According to r²SCAN, the hafnium nickel phosphide HfNi₄P₂ (P4₂/mnm, no. 136) has an average QTAIM atomic volume of Hf of 12.6 Å^3, an average QTAIM atomic volume of Ni of 10.6 Å^3 and an average QTAIM atomic volume of P of 14.3 Å^3. At the r²SCAN level, the yttrium copper arsenide YCu₄As₂ (P4₂/mnm, no. 136) shows an average QTAIM atomic volume of Y of 15.0 Å^3, an average QTAIM atomic volume of Cu of 12.8 Å^3 and an average QTAIM atomic volume of As of 20.4 Å^3. At the r²SCAN level, intermetallic CuAu₆In (Amm2, no. 38) shows an average QTAIM atomic volume of Cu of 12.0 Å^3, an average QTAIM atomic volume of Au of 18.6 Å^3 and an average QTAIM atomic volume of In of 15.2 Å^3. According to r²SCAN, FeCoPt3 (P21/m) has an average QTAIM atomic volume of Fe of 9.7 Å^3, an average QTAIM atomic volume of Co of 10.2 Å^3 and an average QTAIM atomic volume of Pt of 16.7 Å^3. At the r²SCAN level, intermetallic V₂Co₃Ga (Cmmm, no. 65) shows an average QTAIM atomic volume of V of 9.7 Å^3, an average QTAIM atomic volume of Co of 13.3 Å^3 and an average QTAIM atomic volume of Ga of 12.7 Å^3. At the r²SCAN level, Ba3B6O11F2 (P21) shows an average QTAIM atomic volume of Ba of 24.0 Å^3, an average QTAIM atomic volume of B of 1.3 Å^3, an average QTAIM atomic volume of O of 13.7 Å^3 and an average QTAIM atomic volume of F of 17.6 Å^3. According to r²SCAN+rVV10, GdPSe2S2 (P-1) has an average QTAIM atomic volume of Gd of 17.3 Å^3, an average QTAIM atomic volume of P of 12.0 Å^3, an average QTAIM atomic volume of Se of 31.8 Å^3 and an average QTAIM atomic volume of S of 29.1 Å^3. At the r²SCAN+rVV10 level, C₇H₇NO₃ (P1̄, no. 2) shows an average QTAIM atomic volume of C of 9.1 Å^3, an average QTAIM atomic volume of H of 5.6 Å^3, an average QTAIM atomic volume of O of 16.1 Å^3 and an average QTAIM atomic volume of N of 13.7 Å^3. At the r²SCAN+rVV10 level, BiXeF7 (P21/c) shows an average QTAIM atomic volume of Bi of 11.8 Å^3, an average QTAIM atomic volume of Xe of 29.7 Å^3 and an average QTAIM atomic volume of F of 15.6 Å^3. At the r²SCAN level, ZrInAl (I41/amd) shows an average QTAIM atomic volume of Zr of 17.3 Å^3, an average QTAIM atomic volume of In of 24.3 Å^3 and an average QTAIM atomic volume of Al of 18.2 Å^3. According to r²SCAN, Y₂NiRhB₂N₂ (P4̄m2, no. 115) has an average QTAIM atomic volume of Y of 13.1 Å^3, an average QTAIM atomic volume of Ni of 11.7 Å^3, an average QTAIM atomic volume of Rh of 16.1 Å^3, an average QTAIM atomic volume of B of 6.1 Å^3 and an average QTAIM atomic volume of N of 14.7 Å^3. According to r²SCAN, the magnesium ruthenium arsenide MgRu₂As₂ (I4/mmm, no. 139) has an average QTAIM atomic volume of Mg of 7.1 Å^3, an average QTAIM atomic volume of Ru of 20.1 Å^3 and an average QTAIM atomic volume of As of 18.9 Å^3. According to r²SCAN, Ca5ScZn6 (Cmmm) has an average QTAIM atomic volume of Ca of 15.2 Å^3, an average QTAIM atomic volume of Sc of 13.7 Å^3 and an average QTAIM atomic volume of Zn of 31.4 Å^3. According to r²SCAN, the calcium titanium oxide Ca₂TiO₄ (Pnma, no. 62) has an average QTAIM atomic volume of Ca of 12.2 Å^3, an average QTAIM atomic volume of Ti of 8.5 Å^3 and an average QTAIM atomic volume of O of 17.6 Å^3. According to r²SCAN, the bismuth magnesium iridium oxide Bi₂MgIrO₆ (P2₁/c, no. 14) has an average QTAIM atomic volume of Bi of 17.3 Å^3, an average QTAIM atomic volume of Mg of 4.7 Å^3, an average QTAIM atomic volume of Ir of 12.1 Å^3 and an average QTAIM atomic volume of O of 12.3 Å^3. According to r²SCAN, the radium hafnium fluoride RaHfF₆ (R3̄m, no. 166) has an average QTAIM atomic volume of Ra of 27.1 Å^3, an average QTAIM atomic volume of Hf of 9.7 Å^3 and an average QTAIM atomic volume of F of 15.5 Å^3.